First-principles data

formula & symmetry & case & functional & result \\
\hline
CuHfHgNaO$_{4}$ & P2/c & Ni incorporated on the Cu sublattice & the study of a defect (r²SCAN, against HSE06's band edges) & E$_{form}$ (mid-gap Fermi level, growth conditions favoring the defect) 1.36 eV \\
BiCuS & P1 & H interstitial & the study of a defect (r²SCAN, against HSE06's band edges) & E$_{form}$ (mid-gap Fermi level, growth conditions favoring the defect) 0.98 eV \\
Hf$_{3}$O$_{12}$Sc$_{4}$ & P$\bar{1}$ & Cu interstitial & the study of a defect (r²SCAN, against HSE06's band edges) & E$_{form}$ (mid-gap Fermi level, growth conditions favoring the defect) 2.73 eV; E$_{f}$(Cu_i) at E$_{F}$ = E$_{VBM}$ + E$_{g}$/2 with μ_Cu at its elemental value 2.73 eV \\
Cd$_{5}$Mg$_{2}$S$_{9}$Zn$_{2}$ & C2 & Al incorporated on the Zn sublattice & the study of a defect (r²SCAN+rVV10, against HSE06's band edges) & E$_{form}$ (mid-gap Fermi level, growth conditions favoring the defect) -0.62 eV \\
Ge$_{2}$Hf$_{3}$O$_{12}$Si & C2/c & Cu interstitial & the study of a defect (r²SCAN, against HSE06's band edges) & E$_{form}$ (mid-gap Fermi level, growth conditions favoring the defect) 4.19 eV; E$_{f}$(Cu_i) at E$_{F}$ = E$_{VBM}$ + E$_{g}$/2 with μ_Cu at its elemental value 4.19 eV \\
BeAl2O4 & Fd-3m & interstitial Ag & the study of a defect (r²SCAN, against HSE06's band edges) & E$_{form}$ (mid-gap Fermi level, growth conditions favoring the defect) 7.72 eV; E$_{f}$(Ag_i) at E$_{F}$ = E$_{VBM}$ + E$_{g}$/2 with μ_Ag at its elemental value 7.72 eV \\
I$_{2}$Sn$_{2}$Te & R$\bar{3}$m & Na incorporated on the Sn sublattice & the study of a defect (r²SCAN+rVV10, against HSE06's band edges) & E$_{form}$ (mid-gap Fermi level, growth conditions favoring the defect) -0.10 eV \\
CuBSe2 & Pna21 & interstitial H & the study of a defect (r²SCAN, against HSE06's band edges) & E$_{form}$ (mid-gap Fermi level, growth conditions favoring the defect) 1.06 eV \\
Ba2Sb7I & P213 & interstitial H & the study of a defect (r²SCAN, against HSE06's band edges) & E$_{form}$ (mid-gap Fermi level, growth conditions favoring the defect) 1.55 eV; H⁺ interstitial formation energy at the valence band edge 0.74 eV \\
Ba2AlNbO6 & R-3m & interstitial F & the study of a defect (r²SCAN, against HSE06's band edges) & E$_{form}$ (mid-gap Fermi level, growth conditions favoring the defect) 3.45 eV; E$_{f}$(F_i) at E$_{F}$ = E$_{VBM}$ + E$_{g}$/2 with μ_F at its elemental value -0.47 eV \\
AlO$_{6}$Y$_{3}$ & Cmc2$_{1}$ & H interstitial & the study of a defect (r²SCAN, against HSE06's band edges) & E$_{form}$ (mid-gap Fermi level, growth conditions favoring the defect) 1.41 eV \\
RbKSn2O3 & R-3m & In on Sn's site & the study of a defect (r²SCAN, against HSE06's band edges, with one trapped carrier's self-interaction removed) & E$_{form}$ (mid-gap Fermi level, growth conditions favoring the defect) 0.39 eV \\
Ga$_{2}$Ge$_{2}$O$_{7}$ & P2$_{1}$/c & H interstitial & the study of a defect (r²SCAN, against HSE06's band edges, with one trapped carrier's self-interaction removed) & E$_{form}$ (mid-gap Fermi level, growth conditions favoring the defect) -0.60 eV \\
rutile hafnium dioxide & - & H interstitial & the study of a defect (r²SCAN, against HSE06's band edges) & E$_{form}$ (mid-gap Fermi level, growth conditions favoring the defect) 0.97 eV \\
barium trititanate (BaTi$_{3}$O$_{7}$) & C2/c & H interstitial & the study of a defect (r²SCAN, against HSE06's band edges, with one trapped carrier's self-interaction removed) & E$_{form}$ (mid-gap Fermi level, growth conditions favoring the defect) -0.38 eV \\
epsilon-indium monoselenide & - & As incorporated on the Se sublattice & the study of a defect (r²SCAN+rVV10, against HSE06's band edges) & E$_{form}$ (mid-gap Fermi level, growth conditions favoring the defect) 0.78 eV \\